First-principles data

With ωB97X-D3(BJ), we obtain for gaseous HfCl2(OH)2⁻ (doublet, anion of: dichlorodihydroxohafnium) a hafnium–chlorine distance (centre to ligand) of 2.494 Å, a hafnium–oxygen distance (centre to ligand) of 1.994 Å, an angle between two Hf–Cl bonds of 91 degrees, a smallest angle subtended at hafnium by its chlorine and oxygen neighbours of 91 degrees, a θ_max(Cl–Hf–O) of 157 degrees and an angle between two Hf–O bonds of 97 degrees.
Calculations on gaseous HfCl(OH)2⁻ (singlet, anion of: chlorodihydroxohafnium) with ωB97X-D3(BJ) yield an internuclear separation R(Hf–Cl) of 2.431 Å, a hafnium–oxygen distance (centre to ligand) of 1.979 Å, a ∠Cl–Hf–O of 121 degrees and an angle between two Hf–O bonds of 116 degrees.
With ωB97X-D3(BJ), we obtain for the transition state of the gas-phase reaction HfCpCl3 + cyclo[OSiH2OSiH2OSiH2] → Hf(OSiH2OSiH2OSiH2Cl)CpCl2 (singlet path; second reactant: a molecular model of a siloxane ring of three Si; surface modeled: silica) a Hf-Cl distance (breaking bond) of 2.55 Å, a Mayer bond order (MBO) of the Hf–Cl bond being broken of 0.54, a Si-O distance (breaking bond) of 1.88 Å, a Mayer bond order (MBO) of the Si–O bond being broken of 0.63, an incipient Hf–O bond distance of 2.15 Å and a MBO(Hf···O) for the bond being formed of 0.47.
Calculations on the transition state of the gas-phase reaction HfCpCl3 + Si(OH)(CH3)(OSiH3)2 → Hf(OSi(CH3)(OSiH3)2)CpCl2 + HCl (singlet path; second reactant: a molecular model of a silanol beside a methyl; surface modeled: a low-k organosilicate) with ωB97X-D3(BJ) yield a Hf-Cl distance (breaking bond) of 2.88 Å, a Mayer bond order (MBO) of the Hf–Cl bond being broken of 0.40, a H-O distance (breaking bond) of 1.43 Å, a Mayer bond order (MBO) of the H–O bond being broken of 0.17, an incipient Hf–O bond distance of 2.04 Å and a MBO(Hf···O) for the bond being formed of 0.74.
Calculations on the gas-phase reaction HfCpCl3 + cyclo[OSiH2OSiH2] → Hf(OSiH2OSiH2Cl)CpCl2 (second reactant: a molecular model of a siloxane ring of two Si; surface modeled: silica) with ωB97X-D3(BJ) yield a reacting Hf-Cl bond length in reactant 1 of 2.35 Å, a BO_Mayer(Hf–Cl) of the reacting bond in reactant 1 of 1.10, a Hirshfeld atomic charge on hafnium in reactant 1 of 0.56 e, a separation between the Si and O atoms of the second reactant's reacting bond of 1.68 Å, a Si–O Mayer bond order in the second reactant (reacting bond) of 1.06 and a Hirshfeld charge of the reacting Si atom in the second reactant of 0.5 e.
With ωB97X-D3(BJ), we obtain for the gas-phase reaction HfCp2Cl2 + cyclo[NHSiH2NHSiH2] → Hf(NHSiH2NHSiH2Cl)Cp2Cl (second reactant: a molecular model of a silazane ring of two Si; surface modeled: silicon nitride) a reacting Hf-Cl bond length in reactant 1 of 2.41 Å, a BO_Mayer(Hf–Cl) of the reacting bond in reactant 1 of 1.03 and a Hirshfeld atomic charge on hafnium in reactant 1 of 0.51 e.
With ωB97X-D3(BJ), we obtain for gaseous HfCl(NH2)⁻ (doublet, anion of: amidochlorohafnium) an internuclear separation R(Hf–Cl) of 2.452 Å, an internuclear separation R(Hf–N) of 2.069 Å and a ∠Cl–Hf–N of 158 degrees.
Calculations on the gas-phase reaction HfCl4 + SiH3OH → Hf(OSiH3)Cl3 + HCl (second reactant: a molecular model of a lone silanol, in its smallest model; surface modeled: silica) with ωB97X-D3(BJ) yield a reacting Hf-Cl bond length in reactant 1 of 2.31 Å, a BO_Mayer(Hf–Cl) of the reacting bond in reactant 1 of 1.17, a Hirshfeld atomic charge on hafnium in reactant 1 of 0.66 e, a separation between the H and O atoms of the second reactant's reacting bond of 0.96 Å and a H–O Mayer bond order in the second reactant (reacting bond) of 0.94.
With ωB97X-D3(BJ), we obtain for the reactant complex of the gas-phase reaction HfCpCl3 + Si(OH)(CH3)(OSiH3)2 → Hf(OSi(CH3)(OSiH3)2)CpCl2 + HCl (singlet; second reactant: a molecular model of a silanol beside a methyl; surface modeled: a low-k organosilicate) a distance between the Hf and Cl atoms whose bond is broken in the reaction of 2.45 Å, a MBO(Hf–Cl) for the bond broken during the reaction of 0.88, a distance between the H and O atoms whose bond is broken in the reaction of 0.97 Å, a MBO(H–O) for the bond broken during the reaction of 0.86, a Hf-O internuclear distance for the bond formed in going from reactants to products of 2.29 Å and a bond order (Mayer) of the Hf–O bond formed on going from reactants to products of 0.39.
Calculations on the metathesis reaction HfCl₄ + SiH₂Cl₂ → HfHCl₃ + SiHCl₃ in the gas phase with ωB97X-D3(BJ) yield a reacting Hf-Cl bond length in reactant 1 of 2.31 Å, a BO_Mayer(Hf–Cl) of the reacting bond in reactant 1 of 1.17, a Hirshfeld atomic charge on hafnium in reactant 1 of 0.66 e, a separation between the Si and H atoms of the second reactant's reacting bond of 1.47 Å, a Si–H Mayer bond order in the second reactant (reacting bond) of 0.94 and a Si Hirshfeld charge (reactant 2) of 0.35 e.
With ωB97X-D3(BJ), we obtain for gaseous HfCl2(OH) (name: dichloro(hydroxo)hafnium) a hafnium–chlorine distance (centre to ligand) of 2.347 Å, an internuclear separation R(Hf–O) of 1.899 Å, an angle between two Hf–Cl bonds of 122 degrees and a ∠Cl–Hf–O of 119 degrees.
With ωB97X-D3(BJ), we obtain for gaseous HfCl(OMe)3⁻ (doublet, anion of: chlorotrimethoxohafnium) (remark: the ion is at best metastable) an internuclear separation R(Hf–Cl) of 2.530 Å, a distance from the Hf centre to the nearest ligand O atom of 1.993 Å, a longest Hf(center)–O(ligand) distance of 2.004 Å, a smallest angle subtended at hafnium by its chlorine and oxygen neighbours of 87 degrees, a θ_max(Cl–Hf–O) of 164 degrees and a smallest ∠(O–Hf–O) of 93 degrees.
Calculations on the transition state of the gas-phase reaction HfCp2Cl2 + SiF(OH)(OSiH3)2 → Hf(OSiF(OSiH3)2)Cp2Cl + HCl (singlet path; second reactant: a molecular model of a silanol beside a fluoride; surface modeled: silica) with ωB97X-D3(BJ) yield a Hf-Cl distance (breaking bond) of 3.30 Å, a Mayer bond order (MBO) of the Hf–Cl bond being broken of 0.39, a H-O distance (breaking bond) of 1.11 Å, a Mayer bond order (MBO) of the H–O bond being broken of 0.52, an incipient Hf–O bond distance of 2.16 Å and a MBO(Hf···O) for the bond being formed of 0.51.
With ωB97X-D3(BJ), we obtain for the HfCl₄···cyclo[OSiH₂OSiH₂OSiH₂] reactant complex leading to Hf(OSiH₂OSiH₂OSiH₂Cl)Cl₃ in the gas phase (singlet; second reactant: a molecular model of a siloxane ring of three Si; surface modeled: silica) a distance between the Hf and Cl atoms whose bond is broken in the reaction of 2.35 Å, a MBO(Hf–Cl) for the bond broken during the reaction of 1.04, a distance between the Si and O atoms whose bond is broken in the reaction of 1.70 Å, a MBO(Si–O) for the bond broken during the reaction of 0.88, a Hf-O internuclear distance for the bond formed in going from reactants to products of 2.34 Å and a bond order (Mayer) of the Hf–O bond formed on going from reactants to products of 0.28.
With ωB97X-D3(BJ), we obtain for gaseous HfCl2(NH2)⁺ (singlet, cation of: amidodichlorohafnium) a hafnium–chlorine distance (centre to ligand) of 2.274 Å, an internuclear separation R(Hf–N) of 1.954 Å, an angle between two Hf–Cl bonds of 118 degrees and a ∠Cl–Hf–N of 110 degrees.
Calculations on gaseous HfCl(OMe)3 with PBE0-D3(BJ) yield a Hf-Cl bond distance, center to ligand of 2.370 Å, a Hf-O bond distance, center to ligand of 1.898 Å, an intrinsic atomic orbital partial charge on the central hafnium of 1.50 e and a Bader partial charge on the Hf centre of 2.62 e.
With ωB97X-D3(BJ), we obtain for the reactant complex of the gas-phase reaction HfCp2Cl2 + SiH3OH → Hf(OSiH3)Cp2Cl + HCl (singlet; second reactant: a molecular model of a lone silanol, in its smallest model; surface modeled: silica) a distance between the Hf and Cl atoms whose bond is broken in the reaction of 2.44 Å, a MBO(Hf–Cl) for the bond broken during the reaction of 0.92, a distance between the H and O atoms whose bond is broken in the reaction of 0.97 Å, a MBO(H–O) for the bond broken during the reaction of 0.88, a Hf-O internuclear distance for the bond formed in going from reactants to products of 3.94 Å and a bond order (Mayer) of the Hf–O bond formed on going from reactants to products of 0.05.
With ωB97X-D3(BJ), we obtain for gaseous HfCl3(NC4H8)⁺ (doublet, cation of: trichloro(pyrrolidino)hafnium) a hafnium–chlorine distance (centre to ligand) of 2.291 Å, an internuclear separation R(Hf–N) of 2.183 Å, a smallest ∠(Cl–Hf–Cl) of 115 degrees, a maximum bond angle θ(Cl-Hf-Cl) of 116 degrees, a smallest angle subtended at hafnium by its chlorine and nitrogen neighbours of 102 degrees and a θ_max(Cl–Hf–N) of 104 degrees.
Calculations on an intermediate minimum on the potential energy surface for the gas-phase ligand exchange HfCl₄ + AlH₃ → HfHCl₃ + AlH₂Cl (singlet, with both the old and the new bonds) with ωB97X-D3(BJ) yield a distance between the Hf and Cl atoms whose bond is broken in the reaction of 2.68 Å, a MBO(Hf–Cl) for the bond broken during the reaction of 0.38, a distance between the Al and H atoms whose bond is broken in the reaction of 1.66 Å, a MBO(Al–H) for the bond broken during the reaction of 0.59, a Hf-H internuclear distance for the bond formed in going from reactants to products of 2.11 Å and a bond order (Mayer) of the Hf–H bond formed on going from reactants to products of 0.35.
Calculations on gaseous HfCl2(NH2) (name: amidodichlorohafnium) with ωB97X-D3(BJ) yield a hafnium–chlorine distance (centre to ligand) of 2.347 Å, an internuclear separation R(Hf–N) of 2.009 Å, an angle between two Hf–Cl bonds of 128 degrees and a ∠Cl–Hf–N of 116 degrees.
With ωB97X-D3(BJ), we obtain for the gas-phase reaction HfCpCl3 + Si(OH)(NH2)3 → Hf(OSi(NH2)3)CpCl2 + HCl (second reactant: a molecular model of a silanol on nitride; surface modeled: silicon nitride) a reacting Hf-Cl bond length in reactant 1 of 2.35 Å, a BO_Mayer(Hf–Cl) of the reacting bond in reactant 1 of 1.10, a Hirshfeld atomic charge on hafnium in reactant 1 of 0.56 e, a separation between the H and O atoms of the second reactant's reacting bond of 0.96 Å and a H–O Mayer bond order in the second reactant (reacting bond) of 0.94.
Calculations on gaseous HfCl2(NMe2)2 with PBE0-D3(BJ) yield a Hf-Cl bond distance, center to ligand of 2.362 Å, a Hf-N bond distance, center to ligand of 1.988 Å, an intrinsic atomic orbital partial charge on the central hafnium of 1.29 e and a Bader partial charge on the Hf centre of 2.42 e.
Calculations on gaseous HfCl(OMe)3⁺ (doublet, cation of: chlorotrimethoxohafnium) with ωB97X-D3(BJ) yield an internuclear separation R(Hf–Cl) of 2.330 Å, a distance from the Hf centre to the nearest ligand O atom of 1.874 Å, a longest Hf(center)–O(ligand) distance of 2.194 Å, a smallest angle subtended at hafnium by its chlorine and oxygen neighbours of 101 degrees, a θ_max(Cl–Hf–O) of 114 degrees and a smallest ∠(O–Hf–O) of 105 degrees.
With ωB97X-D3(BJ), we obtain for gaseous HfCl(NH2)2 (name: diamidochlorohafnium) an internuclear separation R(Hf–Cl) of 2.368 Å, a hafnium–nitrogen distance (centre to ligand) of 2.027 Å, a smallest angle subtended at hafnium by its chlorine and nitrogen neighbours of 122 degrees, a θ_max(Cl–Hf–N) of 123 degrees and an angle between two Hf–N bonds of 115 degrees.
Calculations on gaseous HfCl3 with PBE0-D3(BJ) yield a Hf-Cl bond distance, center to ligand of 2.307 Å, an intrinsic atomic orbital partial charge on the central hafnium of 1.00 e and a Bader partial charge on the Hf centre of 1.93 e.
With ωB97X-D3(BJ), we obtain for the entrance-channel complex of the gas-phase HfCl₄ + Si(OH)(NH₂)₃ → Hf(OSi(NH₂)₃)Cl₃ + HCl reaction (singlet; second reactant: a molecular model of a silanol on nitride; surface modeled: silicon nitride) a distance between the Hf and Cl atoms whose bond is broken in the reaction of 2.44 Å, a MBO(Hf–Cl) for the bond broken during the reaction of 0.89, a distance between the H and O atoms whose bond is broken in the reaction of 0.96 Å, a MBO(H–O) for the bond broken during the reaction of 0.90, a Hf-O internuclear distance for the bond formed in going from reactants to products of 2.32 Å and a bond order (Mayer) of the Hf–O bond formed on going from reactants to products of 0.32.
Calculations on the gas-phase reaction HfCl4 + cyclo[OSiH2OSiH2OSiH2] → Hf(OSiH2OSiH2OSiH2Cl)Cl3 (second reactant: a molecular model of a siloxane ring of three Si; surface modeled: silica) with ωB97X-D3(BJ) yield a reacting Hf-Cl bond length in reactant 1 of 2.31 Å, a BO_Mayer(Hf–Cl) of the reacting bond in reactant 1 of 1.17, a Hirshfeld atomic charge on hafnium in reactant 1 of 0.66 e, a separation between the Si and O atoms of the second reactant's reacting bond of 1.64 Å, a Si–O Mayer bond order in the second reactant (reacting bond) of 1.11 and a Hirshfeld charge of the reacting Si atom in the second reactant of 0.51 e.
With ωB97X-D3(BJ), we obtain for the transition state for the gas-phase silylation reaction HfCl₄ + SiH₂Cl₂ → Hf(SiHCl₂)Cl₃ + HCl (singlet path) a Hf-Cl distance (breaking bond) of 2.65 Å, a Mayer bond order (MBO) of the Hf–Cl bond being broken of 0.48, a H-Si distance (breaking bond) of 2.05 Å, a Mayer bond order (MBO) of the H–Si bond being broken of 0.20, an incipient Hf–Si bond distance of 2.77 Å and a MBO(Hf···Si) for the bond being formed of 0.54.
Calculations on the reactant complex of the gas-phase reaction HfCpCl3 + Si(OCH3)(OSiH3)3 → Hf(CH3O)CpCl2 + SiCl(OSiH3)3 (singlet; second reactant: a molecular model of a methoxy group; surface modeled: silica) with ωB97X-D3(BJ) yield a distance between the Hf and Cl atoms whose bond is broken in the reaction of 2.47 Å, a MBO(Hf–Cl) for the bond broken during the reaction of 0.91, a distance between the Si and O atoms whose bond is broken in the reaction of 1.67 Å, a MBO(Si–O) for the bond broken during the reaction of 1.00, a Hf-O internuclear distance for the bond formed in going from reactants to products of 2.34 Å and a bond order (Mayer) of the Hf–O bond formed on going from reactants to products of 0.27.
Calculations on the transition state of the gas-phase reaction HfCpCl3 + Si(NH2)4 → Hf(NHSi(NH2)3)CpCl2 + HCl (singlet path; second reactant: a molecular model of an amino group; surface modeled: silicon nitride) with ωB97X-D3(BJ) (remark: another of the model's groups binds in the highest saddle, which may lie too low) yield a Hf-Cl distance (breaking bond) of 3.66 Å, a Mayer bond order (MBO) of the Hf–Cl bond being broken of 0.17, a H-N distance (breaking bond) of 1.56 Å, a Mayer bond order (MBO) of the H–N bond being broken of 0.17, an incipient Hf–N bond distance of 2.14 Å and a MBO(Hf···N) for the bond being formed of 0.79.